A neutral Si vacancy (site 7 of 15) in GeSi15 (space group Cm) (48-atom cell) was studied in PW91 (remark: doubtful: the moment doesn't fit the electron count, so bands are partly filled on this k-mesh), where its net spin magnetisation per cell equals 1 μB and its max. atomic spin moment ms equals 0.182 μB.

P_Se in a sheet of molybdenum selenide (MoSe2) (12.5% P) was studied in DFT (r2SCAN) (remark: doubtful), where its net spin magnetisation per cell equals 1 μB and its max. atomic spin moment ms equals 0.171 μB.

Within PBE+D3(BJ), Cu_Mn in manganese bismuth telluride (MnBi2Te4) (space group R-3m) (1 in 4) (remark: doubtful: the moment doesn't fit the electron count, so bands are partly filled on this k-mesh) is found to have a net spin magnetisation per cell of 14.13 μB and a max. atomic spin moment ms of 4.066 μB.

Within r2SCANh, Sb_Te (site 1 of 2) in ordered WS0.75Se0.75Te0.5 (space group P3m1) (1 in 6) (remark: doubtful) is found to have a net spin magnetisation per cell of 0.996 μB.

Neutral Va_N (site 1 of 2) in beta-Si3N4 (28-atom cell) was studied in vdW-DF-cx, where its net spin magnetisation per cell equals 1 μB and its max. atomic spin moment ms equals 0.201 μB.

A neutral Y vacancy in YAlO3 (space group Imma) (40-atom cell) was studied in DFT-PBE, where its net spin magnetisation per cell equals 2.983 μB and its max. atomic spin moment ms equals 0.441 μB.

Neutral Va_Sc in scandium aluminum nitride (Sc2AlN3) (space group I4/mmm) (30-atom cell) was studied in DFT-PBE (remark: doubtful: the moment doesn't fit the electron count, so bands are partly filled on this k-mesh), where its net spin magnetisation per cell equals 0.530 μB and its max. atomic spin moment ms equals 0.081 μB.

Within DFT-PBEsol, Ge_N (next to 4 In) in indium aluminum nitride (In2AlN3) (space group P3m1) (16.7% Ge) (remark: doubtful) is found to have a net spin magnetisation per cell of 0.197 μB and a max. atomic spin moment ms of 0.036 μB.

Within DFT (LDA), neutral P_Al (3-fold site) in Al2NP (space group P3m1) (36-atom cell) (remark: doubtful) is found to have a net spin magnetisation per cell of 0.220 μB and a max. atomic spin moment ms of 0.063 μB.

Within r2SCAN+rVV10, Ti_Sb (site 2 of 2) in GeBi2Sb2Se7 (space group P3m1) (1 in 6) is found to have a net spin magnetisation per cell of 1 μB and a max. atomic spin moment ms of 0.844 μB.

Neutral Va_Si (site 2 of 2) in ordered Hf0.5Zr0.5SiO4 (space group I-4) (60-atom cell) was studied in DFT-PBE, where its net spin magnetisation per cell equals 4 μB and its max. atomic spin moment ms equals 0.635 μB.

Within DFT-PBEsol, neutral Va_Al (site 2 of 4) in ordered Ga0.5Al0.5P0.875As0.125 (space group P3m1) (48-atom cell) (remark: doubtful) is found to have a net spin magnetisation per cell of 1 μB and a max. atomic spin moment ms of 0.245 μB.

Within revPBE+D3(BJ), neutral Va_Si (site 3 of 3) in ordered Ge1.5Si1.5N4 (space group Pm) (28-atom cell) (remark: doubtful) is found to have a net spin magnetisation per cell of 4 μB.

Zn substituting for Al in ScAlIn2O6 (space group R3) (1 in 4) was studied in DFT (r2SCAN), where its net spin magnetisation per cell equals 1 μB and its max. atomic spin moment ms equals 0.124 μB.

A neutral P vacancy (site 2 of 3) in In5P3As2 (space group Cm) (30-atom cell) was studied in DFT (LDA) (remark: doubtful), where its net spin magnetisation per cell equals 0.000 μB and its max. atomic spin moment ms equals 0.000 μB.

As_C in zinc-blende GeC (space group F-43m) (1 in 16) was studied in PBE+D3 (remark: doubtful), where its net spin magnetisation per cell equals 0.340 μB and its max. atomic spin moment ms equals 0.007 μB.

Within DFT-PBE, Sb substituting for Si in stishovite (SiO2) (space group P42/mnm) (1 in 8) (remark: doubtful) is found to have a net spin magnetisation per cell of 0.495 μB and a max. atomic spin moment ms of 0.162 μB.

A neutral Br vacancy in a sheet of HfNBr (24-atom cell) was studied in DFT-PBEsol (remark: doubtful: the moment doesn't fit the electron count, so bands are partly filled on this k-mesh), where its net spin magnetisation per cell equals 0.784 μB and its max. atomic spin moment ms equals 0.123 μB.

Within rSCAN, In_Sn (next to 1 Ge and 3 Si) in ordered Sn0.25Ge0.625Si0.125 (space group P3m1) (25% In) (remark: doubtful: the smearing may have much effect on the result) is found to have a net spin magnetisation per cell of 0.017 μB and a max. atomic spin moment ms of 0.004 μB.

Si_P (site 1 of 2) in AgMnPO4 (space group P-1) (1 in 4) was studied in DFT-PBE, where its net spin magnetisation per cell equals 19 μB and its max. atomic spin moment ms equals 4.397 μB.

Neutral Va_P in marcasite-type RuP2 (space group Pnnm) (24-atom cell) was studied in DFT (r2SCAN) (remark: doubtful), where its net spin magnetisation per cell equals 0.406 μB and its max. atomic spin moment ms equals 0.060 μB.

La_Zr (site 2 of 2) in calcium cerium zirconium oxide (CaCeZr2O7) (space group Imma) (1 in 8) was studied in DFT-PBEsol, where its net spin magnetisation per cell equals 1.002 μB and its max. atomic spin moment ms equals 0.323 μB.

Within PBE+D3(BJ), neutral Va_Se (next to 3 Hf) in HfSn2S4Se2 (space group P3m1) (36-atom cell) (remark: doubtful: the moment doesn't fit the electron count, so bands are partly filled on this k-mesh) is found to have a net spin magnetisation per cell of 0.668 μB and a max. atomic spin moment ms of 0.047 μB.

Within DFT-PBEsol, a neutral In vacancy in a sheet of InGaS2 (36-atom cell) is found to have a net spin magnetisation per cell of 1 μB and a max. atomic spin moment ms of 0.201 μB.

A neutral Si vacancy in 3C-SiC (space group F-43m) (32-atom cell) was studied in DFT-PBE, where its net spin magnetisation per cell equals 2 μB and its max. atomic spin moment ms equals 0.139 μB.

Within DFT-PBEsol, Mn_Cd in NaCl-type CdS (1 in 16) (remark: doubtful: the moment doesn't fit the electron count, so bands are partly filled on this k-mesh) is found to have a net spin magnetisation per cell of 4.779 μB and a max. atomic spin moment ms of 4.170 μB.

Se_F in α-CaF2 (1 in 16) was studied in DFT-PBEsol, where its net spin magnetisation per cell equals 1 μB and its max. atomic spin moment ms equals 0.483 μB.

Li substituting for Zn (site 2 of 5) in HgZn5SeTe5 (space group P3m1) (1 in 15) was studied in DFT (r2SCAN) (remark: doubtful), where its net spin magnetisation per cell equals 0.435 μB and its max. atomic spin moment ms equals 0.043 μB.

Within DFT (r2SCAN), Mn substituting for Li in LiSr3SbO6 (space group R-3c) (1 in 4) (remark: doubtful: the moment doesn't fit the electron count, so bands are partly filled on this k-mesh) is found to have a net spin magnetisation per cell of 4.519 μB and a max. atomic spin moment ms of 4.077 μB.

Within DFT-PBE, C_N (next to 3 Ti) in titanium tin nitride (Ti3Sn3N8) (space group P-6) (4.17% C) is found to have a net spin magnetisation per cell of 1 μB and a max. atomic spin moment ms of 0.341 μB.

Neutral As_i in ordered In0.5Al0.5P0.5As0.5 (space group R3m) (28-atom cell) was studied in DFT-PBEsol (remark: doubtful: the moment doesn't fit the electron count, so bands are partly filled on this k-mesh), where its net spin magnetisation per cell equals 0.786 μB and its max. atomic spin moment ms equals 0.105 μB.

Sb_Te (site 2 of 2) in ordered Mg0.5Hg0.5Se0.25Te0.75 (space group Pmm2) (16.7% Sb) was studied in DFT (LDA) (remark: doubtful), where its net spin magnetisation per cell equals 0.475 μB and its max. atomic spin moment ms equals 0.079 μB.